[PBE0-D3(BJ)/SMD//B3LYP-D4] aqueous cleavage of the Si-Si bond of SiH(OSiH3)(SiH3)-SiH3 (a cluster model of silicon's native oxide) by water (helped by H3PO4), 3 further explicit waters, etchant at 1 mol/L, associative path (remark: this method missed its lab check; in ωB97M-V/SMD it lies below a neighboring minimum, so is no barrier from that side): ΔG(separated reactants → TS3) at 25 °C with 2 H transfers in TS3 = 81.5 kJ mol⁻¹
[r²SCAN molecular dynamics] hydroxylated monoclinic HfO2(-111), with 2.3 terminal OH and 2.3 bridging OH per nm², then modified (added HF: 6.1 per nm²), recoil ejection of H2O from the surface, kick along the outward normal to the group H2O as a whole, which has no covalent bonds to the surface and whose O is outermost, 1.31 nm² cell at 0 K, one trajectory after a recoil of 0.8847 eV (remark: may be off, as the trajectory didn't conserve energy well): F_restoring on H2O at t = 17.8 fs = 0.50 eV/Å, F_restoring on H2O at t = 37.3 fs = 0.41 eV/Å, F_restoring on H2O at t = 61.3 fs = 0.27 eV/Å, F_restoring on H2O at t = 91.3 fs = 0.12 eV/Å
[B3LYP-D4/C-PCM with 12 explicit outer waters] aqueous species Cr(NO3)(OH)(H2O)4⁺, octahedral, quartet, ligand bound by 1 O; ligand, in any protonation state: nitrate: average Cr–O bond distance to the ligand = 2.051 Å, mean Cr–OH bond distance = 1.916 Å, mean bond length ⟨Cr–O_w⟩ = 2.012 Å, number of solute–H···OH₂ hydrogen bonds to the outer waters = 8, number of hydrogen bonds accepted from outer-sphere water molecules = 4
[DFT-HSE06] C on O's site with added H near the interface of amorphous Al2O3 on amorphous InGaZn4O7, 1.9 Å into the amorphous InGaZn4O7 from interface 1 (remark: one site in one model; one charge is only metastable; the glass itself may hold the carrier; the passivant doesn't stay bonded at the defect; includes a wider rearrangement of the stack; an unsure charge correction; this method missed its lab check): defect level (+7/+5) above E_V of a-InGaZn4O7 = 3.08 eV